DFT results

Crystal & Space group & System & Theory & Remark & Result \\
\hline
OH-terminated α-cristobalite SiO2(101) (4.9 single silanols/nm²) & - & etch step (*CH2)(*O)2SiF + H(g) → (*O)2SiHF + *CH2• (H• breaking the Si-C back bond, from the Si side; CH2 in place of one of the site's O neighbours), 1.63 nm² cell & RPBE//r²SCAN+rVV10 & not checked against measurements & adsorption energy before reaction (negative if bound) 0.06 eV; energy of reaction, separated reactants to product 0.72 eV \\
adsorbate-free W(110) surface & - & ordered monolayer of the thiol C12H23F3S (R-SH → RS* + ½ H2, R = 12,12,12-trifluorododecyl), 4.72 molecules per nm², 1 per cell & optB88-vdW on rev-vdW-DF2 geometries & not checked against measurements; noisy by about 0.05 eV & surface work function prior to functionalisation 5.07 eV \\
gaseous [Sr(OiPr)2]2 & - & - & PBE0-D3(BJ) & - & electric dipole moment 9.67 D; HOMO level -5.51 eV; calculated frontier orbital energy gap 4.17 eV; E_ZPVE 1017.8 kJ/mol; molar entropy under standard conditions of pressure, 298 K 766 J/(mol K); ω of the strongest IR band (harmonic) 1192 1/cm \\
a-In–Ga–Zn–O with cation ratio In:Ga:Zn = 5:1:3 & - & In atom (bonded to 5 O and 2 H; to 5 O without the defect; 2.26 Å from the defect) at an O vacancy holding two H (charge 0; as two H on metals; the missing O was bonded to 3 In and 1 Ga; nearest metals Ga at 1.9 Å, In at 2.3 Å, In at 2.3 Å, In at 2.4 Å and In at 3.5 Å) & HSE06 on r²SCAN geometries & such values missed their lab check, which had only other elements; a learned potential made the glass & indium-115 quadrupolar coupling C_Q -306 MHz \\
gas-phase bond fission of CrO2F yielding CrOF + O & - & - & CCSD(T)//ωB97X-D3(BJ) & not checked against measurements; some of this molecule's thresholds have a large triples correction; spin-contaminated & D_0 4.78 eV \\
gas-phase reaction MoH2Cp2 + Si(OSiH3)3 → MoHCp2 + SiH(OSiH3)3 & - & second reactant: a molecular model of an E′ centre, which is a threefold Si with an unpaired electron; surface modeled: silica & ωB97M-V//ωB97X-D3(BJ) & not checked against measurements & ΔH of reaction at 298 K -139.3 kJ/mol; Gibbs free energy of the products relative to the reactants at 100 °C and 1 bar -133.4 kJ/mol; Gibbs free energy of the products relative to the reactants at 200 °C and 1 bar -132.3 kJ/mol; Gibbs free energy of the products relative to the reactants at 300 °C and 1 bar -131.3 kJ/mol; Gibbs free energy of the products relative to the reactants at 400 °C and 1 bar -130.3 kJ/mol \\
reaction MoF6* + B* → MoF5* + BF* on the Mo(111) surface & - & - & harmonic transition-state theory on r²SCAN+rVV10//rev-vdW-DF2 & the same calculation in rev-vdW-DF2 missed its lab check on barriers; the path may rise further; only an estimate, as no saddle converged & log10 of the forward rate constant in s⁻¹ at 200 °C, per site at unit coverages 5.9; log10 of the forward rate constant in s⁻¹ at 300 °C, per site at unit coverages 6.8; log10 of the forward rate constant in s⁻¹ at 400 °C, per site at unit coverages 7.4; log10 of the reverse rate coefficient in s⁻¹ per surface site at 300 °C, for unit coverages of the reacting species -10.7 \\
barium-doped HfO2 in the polar Pca2_1 phase, Ba on 3.12% of cation sites with compensating V_O on 1.56% of O sites & - & clamped to the polar phase's (001) plane at +3% biaxial strain, in its own lowest orientation, one quasi-random Hf31BaO63 cell & PBEsol & not checked against measurements & relative energy with respect to the ferroelectric Pca2_1 film -26.1 meV per formula unit \\
adsorbate-free Ru(0001) surface & - & ordered monolayer of the alcohol C8H18O (R-OH → RO* + ½ H2, R = octyl), 3.97 molecules per nm², 1 per cell & optB88-vdW on rev-vdW-DF2 geometries & this kind of calculation missed its lab check; such changes were mostly too negative; noisy by about 0.05 eV & Φ_coated − Φ_uncoated -1.89 eV \\
Ga in place of one Ru atom 1.3 Å below the Al-terminated RuAl(100) surface & - & - & r²SCAN+rVV10 on rescaled rev-vdW-DF2 geometries & the same calculation in rev-vdW-DF2 missed its lab check on pure metals & ΔE for host + GaH3(g) → host with Ga in place of one Ru + 3/2 H2(g) + Ru(s) -0.14 eV; segregation energy E_seg with respect to the same type of site at a depth of 4.3 Å (negative if this site is favoured) 1.13 eV \\
InGaZnO4 & P2/m & interstitial F, with its cations ordered, net spin 1 μB at charge 0 and 0 μB at charge -1 & r2SCAN & from an extrapolated curve; such barriers missed their lab check, and real ones can be far lower & electron capture barrier from Marcus theory (initial charge state 0) 0.04 eV; classical activation energy for hole capture at charge -1, from the CC diagram 0.20 eV; non-radiative hole-capture barrier by Marcus theory, starting from charge state -1 0.24 eV \\
a-GaZnO (Ga:Zn = 1:1) & - & O atom (bonded to 2 Ga and 1 Zn; 1.46 Å from the defect) at interstitial H (charge +1; as a hydroxyl; nearest metals Ga at 2.3 Å, Zn at 2.3 Å, Ga at 2.4 Å, Ga at 2.6 Å and Zn at 2.8 Å) & HSE06 on r²SCAN geometries & such values missed their lab check; a learned potential made the glass & ¹⁷O quadrupole coupling C_Q (eQV_zz/h) -3.78 MHz \\